* RhNbSb (#216): PBEsol+DMFT maximum long-time d-shell magnetic moment in the paramagnetic phase 0.381 Bohr magnetons, largest instantaneous d-shell magnetic moment 1.791 Bohr magnetons, mass enhancement m*/m 1.198
* double perovskite MoLa2LiO6, N_O (site 2 of 3), 1 in 24: PBEsol+DMFT maximum long-time d-shell magnetic moment in the paramagnetic phase 0.817 Bohr magnetons, largest instantaneous d-shell magnetic moment 1.624 Bohr magnetons
* Co4Al3Ga5 (P-43m): PBEsol+DMFT maximum long-time d-shell magnetic moment in the paramagnetic phase 0.142 Bohr magnetons, largest instantaneous d-shell magnetic moment 1.333 Bohr magnetons, mass enhancement m*/m 1.294
* copper aluminate spinel, V_Cu^{0}, 28-atom cell: PBEsol+DMFT maximum long-time d-shell magnetic moment in the paramagnetic phase 0.930 Bohr magnetons, largest instantaneous d-shell magnetic moment 0.967 Bohr magnetons
* AgPd5P (#123), Pt_Ag, 1 in 4: PBEsol+DMFT maximum long-time d-shell magnetic moment in the paramagnetic phase 0.032 Bohr magnetons, largest instantaneous d-shell magnetic moment 0.733 Bohr magnetons
* LaScRu2O6 (R3): PBEsol+DMFT maximum long-time d-shell magnetic moment in the paramagnetic phase 0.771 Bohr magnetons, largest instantaneous d-shell magnetic moment 1.451 Bohr magnetons, mass enhancement m*/m 2.352
* AlNb3C (#63): PBEsol+DMFT maximum long-time d-shell magnetic moment in the paramagnetic phase 0.088 Bohr magnetons, largest instantaneous d-shell magnetic moment 1.713 Bohr magnetons, mass enhancement m*/m 1.093
* PdIrLa2 (#225), Ni_Ir, 1 in 8: PBEsol+DMFT maximum long-time d-shell magnetic moment in the paramagnetic phase 0.136 Bohr magnetons, largest instantaneous d-shell magnetic moment 1.011 Bohr magnetons